Simulation summary

crystal	space group	method	remark	static dielectric constant
ordered SrTe0.5S0.5	P4/mmm	PBEsol	-	18.7
Li4Ta7Nb5O32	P1	r2SCAN	-	30.4
AlGa3Si2O10	Cm	r2SCAN	-	22.5
SbAsP6	R3	PBEsol	doubtful	31.2
NaAlPb2O6	R3	PBEsol	doubtful	14.8
MgZn7SeTe7	Pmm2	PBEsol	doubtful	11.0
MgInSiN3	Cc	PBEsol	-	10.2
InAl4As3Sb2	C2	PBEsol	doubtful	13.7
MgZn3Ga2P2N8	P1	PBEsol	-	10.0
Sc2InGaO6	R-3	PBEsol	-	14.2
SrSbO2Cl	Cmcm	PBEsol	-	12.2
CdAlInO4	Imma	PBEsol	-	11.0
Ag2B2SSe3	C2	PBEsol	-	11.1
MgSc2SnO6	P-3m1	PBEsol	doubtful	14.3
Na2LaSbTe4	P2/m	PBEsol	doubtful	37.9
NaAcPo2	R-3m	PBEsol	-	16.4
MgNiO3	R-3	PBEsol	doubtful	13.1
Rb6BiAsS8	P-43m	PBEsol	doubtful	8.9
LiRhSe2	P-3m1	PBEsol	doubtful	25.7
LaLu7Si8O28	P1	r2SCAN	-	9.9
Zr2GeSiO8	P2/m	PBEsol	-	30.5
LiCuHPS4	P1	PBEsol	-	9.7
Sr2MgSb2	Cmc2_1	PBEsol	doubtful	16.5
Sn3Si3N8	Cc	PBEsol	-	13.1